Calculated properties

When CoLiNiO<sub>3</sub> (space group C2/m) is calculated with r²SCAN+U, the volume per atom is 8.5 Å3/atom.